With r²SCAN, we obtain for an O atom (bonded to 4 In; 3.31 Å from the defect) at interstitial H (charge -1; as a hydroxyl; nearest metals In at 2.5 Å, In at 2.6 Å, In at 2.6 Å, In at 2.7 Å and In at 3.0 Å) in amorphous In2O3 (remark: not checked against measurements; a learned potential made the glass; it may ionize in a larger cell; metals trap two of the electrons, and in HSE06 such forms are almost never as stable as charge +1; includes a lasting rearrangement of the glass; without the cell's charged background, about 0.2 eV higher per unit of positive charge; with the core hole its sign may differ) an initial-state chemical shift of the O 1s binding energy from its mean in the defect-free film of 0.24 eV and a change in the atom's initial-state O 1s binding energy on introducing the defect of -0.10 eV.